r²SCAN run on RuBiSr2O6 (P21/c, no. 14) finished: per-axis rms displacement of Sr atoms from equilibrium at 0 K = 0.043 angstrom, per-axis rms displacement of Bi atoms from equilibrium at 0 K = 0.032 angstrom, per-axis rms displacement of Ru atoms from equilibrium at 0 K = 0.031 angstrom, per-axis rms displacement of O atoms from equilibrium at 0 K = 0.064 angstrom
r2SCAN+rVV10 run on ThAg2Ba2Se5 (C2/m, no. 12) finished: per-axis rms displacement of Ag atoms from equilibrium at 0 K = 0.049 angstrom, per-axis rms displacement of Ba atoms from equilibrium at 0 K = 0.043 angstrom, per-axis rms displacement of Th atoms from equilibrium at 0 K = 0.032 angstrom, per-axis rms displacement of Se atoms from equilibrium at 0 K = 0.045 angstrom
r²SCAN run on InZnON (Pca21, no. 29) finished: per-axis rms displacement of Zn atoms from equilibrium at 0 K = 0.042 angstrom, per-axis rms displacement of In atoms from equilibrium at 0 K = 0.035 angstrom, per-axis rms displacement of O atoms from equilibrium at 0 K = 0.054 angstrom, per-axis rms displacement of N atoms from equilibrium at 0 K = 0.053 angstrom
r²SCAN run on ordered Rb0.375K0.625H (R-3m, no. 166) finished: per-axis rms displacement of Rb atoms from equilibrium at 0 K = 0.058 angstrom, per-axis rms displacement of K atoms from equilibrium at 0 K = 0.070 angstrom, per-axis rms displacement of H atoms from equilibrium at 0 K = 0.174 angstrom
r2SCAN+rVV10 run on TiLa3Sb5 (P63/mcm, no. 193) finished: per-axis rms displacement of La atoms from equilibrium at 0 K = 0.037 angstrom, per-axis rms displacement of Ti atoms from equilibrium at 0 K = 0.047 angstrom, per-axis rms displacement of Sb atoms from equilibrium at 0 K = 0.038 angstrom
r²SCAN run on Ho3PrS6 (P21/m, no. 11) finished: per-axis rms displacement of Pr atoms from equilibrium at 0 K = 0.035 angstrom, per-axis rms displacement of Ho atoms from equilibrium at 0 K = 0.034 angstrom, per-axis rms displacement of S atoms from equilibrium at 0 K = 0.050 angstrom
r²SCAN run on L12 TiZn3 (Pm-3m) finished: per-axis rms displacement of Ti atoms from equilibrium at 0 K = 0.042 angstrom, per-axis rms displacement of Zn atoms from equilibrium at 0 K = 0.045 angstrom
r²SCAN run on LaAlO3 (lanthanum aluminium oxide) (Cmcm, no. 63) finished: per-axis rms displacement of La atoms from equilibrium at 0 K = 0.033 angstrom, per-axis rms displacement of Al atoms from equilibrium at 0 K = 0.043 angstrom, per-axis rms displacement of O atoms from equilibrium at 0 K = 0.058 angstrom
r2SCAN+U run on TiK2F5 (Pnma, no. 62) finished: per-axis rms displacement of K atoms from equilibrium at 0 K = 0.063 angstrom, per-axis rms displacement of Ti atoms from equilibrium at 0 K = 0.043 angstrom, per-axis rms displacement of F atoms from equilibrium at 0 K = 0.071 angstrom
r²SCAN run on Bi2MgPtO6 (P21/c) finished: per-axis rms displacement of Bi atoms from equilibrium at 0 K = 0.031 angstrom, per-axis rms displacement of Mg atoms from equilibrium at 0 K = 0.050 angstrom, per-axis rms displacement of Pt atoms from equilibrium at 0 K = 0.025 angstrom, per-axis rms displacement of O atoms from equilibrium at 0 K = 0.056 angstrom
r²SCAN run on ZrLa2CaO6 (R3, no. 146) finished: per-axis rms displacement of Ca atoms from equilibrium at 0 K = 0.044 angstrom, per-axis rms displacement of La atoms from equilibrium at 0 K = 0.035 angstrom, per-axis rms displacement of Zr atoms from equilibrium at 0 K = 0.033 angstrom, per-axis rms displacement of O atoms from equilibrium at 0 K = 0.060 angstrom
r²SCAN run on IrBa2O4 (I41/acd, no. 142) finished: per-axis rms displacement of Ba atoms from equilibrium at 0 K = 0.036 angstrom, per-axis rms displacement of Ir atoms from equilibrium at 0 K = 0.026 angstrom, per-axis rms displacement of O atoms from equilibrium at 0 K = 0.063 angstrom
r2SCAN+U run on GaNi2O4 (Fd-3m, no. 227) finished: per-axis rms displacement of Ni atoms from equilibrium at 0 K = 0.036 angstrom, per-axis rms displacement of Ga atoms from equilibrium at 0 K = 0.036 angstrom, per-axis rms displacement of O atoms from equilibrium at 0 K = 0.056 angstrom
r²SCAN run on VCaOSe2 (C2/m, no. 12) finished: per-axis rms displacement of Ca atoms from equilibrium at 0 K = 0.052 angstrom, per-axis rms displacement of V atoms from equilibrium at 0 K = 0.047 angstrom, per-axis rms displacement of O atoms from equilibrium at 0 K = 0.057 angstrom, per-axis rms displacement of Se atoms from equilibrium at 0 K = 0.042 angstrom
r2SCAN+rVV10 run on CdSmCsSe3 (Cmcm, no. 63) finished: per-axis rms displacement of Cs atoms from equilibrium at 0 K = 0.051 angstrom, per-axis rms displacement of Sm atoms from equilibrium at 0 K = 0.038 angstrom, per-axis rms displacement of Cd atoms from equilibrium at 0 K = 0.044 angstrom, per-axis rms displacement of Se atoms from equilibrium at 0 K = 0.045 angstrom
r2SCAN+U run on FeCuAgF6 (C2/c, no. 15) finished: per-axis rms displacement of Ag atoms from equilibrium at 0 K = 0.048 angstrom, per-axis rms displacement of Cu atoms from equilibrium at 0 K = 0.048 angstrom, per-axis rms displacement of Fe atoms from equilibrium at 0 K = 0.046 angstrom, per-axis rms displacement of F atoms from equilibrium at 0 K = 0.069 angstrom
r2SCAN+rVV10 run on PdCs2I2Br4 (I4/mmm, no. 139) finished: per-axis rms displacement of Cs atoms from equilibrium at 0 K = 0.054 angstrom, per-axis rms displacement of Pd atoms from equilibrium at 0 K = 0.042 angstrom, per-axis rms displacement of I atoms from equilibrium at 0 K = 0.050 angstrom, per-axis rms displacement of Br atoms from equilibrium at 0 K = 0.053 angstrom
r²SCAN run on Cr2BaAs2 (I4/mmm, no. 139) finished: per-axis rms displacement of Ba atoms from equilibrium at 0 K = 0.041 angstrom, per-axis rms displacement of Cr atoms from equilibrium at 0 K = 0.047 angstrom, per-axis rms displacement of As atoms from equilibrium at 0 K = 0.044 angstrom
r2SCAN+rVV10 run on TaBa3As3O (Pnma, no. 62) finished: per-axis rms displacement of Ba atoms from equilibrium at 0 K = 0.041 angstrom, per-axis rms displacement of Ta atoms from equilibrium at 0 K = 0.032 angstrom, per-axis rms displacement of As atoms from equilibrium at 0 K = 0.046 angstrom, per-axis rms displacement of O atoms from equilibrium at 0 K = 0.059 angstrom
r2SCAN+U run on IrNiBiO6 (P42nm, no. 102) finished: per-axis rms displacement of Bi atoms from equilibrium at 0 K = 0.027 angstrom, per-axis rms displacement of Ni atoms from equilibrium at 0 K = 0.038 angstrom, per-axis rms displacement of Ir atoms from equilibrium at 0 K = 0.025 angstrom, per-axis rms displacement of O atoms from equilibrium at 0 K = 0.055 angstrom
r²SCAN run on MoAl2O6 (P42/mnm, no. 136) finished: per-axis rms displacement of Al atoms from equilibrium at 0 K = 0.044 angstrom, per-axis rms displacement of Mo atoms from equilibrium at 0 K = 0.031 angstrom, per-axis rms displacement of O atoms from equilibrium at 0 K = 0.051 angstrom
r²SCAN run on ordered PbZr0.25Ti0.75O3 (I4mm, no. 107) finished: per-axis rms displacement of Pb atoms from equilibrium at 0 K = 0.036 angstrom, per-axis rms displacement of Zr atoms from equilibrium at 0 K = 0.033 angstrom, per-axis rms displacement of Ti atoms from equilibrium at 0 K = 0.040 angstrom, per-axis rms displacement of O atoms from equilibrium at 0 K = 0.061 angstrom
r²SCAN run on Al5Co2 (P63/mmc, no. 194) finished: per-axis rms displacement of Co atoms from equilibrium at 0 K = 0.038 angstrom, per-axis rms displacement of Al atoms from equilibrium at 0 K = 0.050 angstrom
r²SCAN run on Au3Hf (Pmmn, no. 59) finished: per-axis rms displacement of Hf atoms from equilibrium at 0 K = 0.032 angstrom, per-axis rms displacement of Au atoms from equilibrium at 0 K = 0.033 angstrom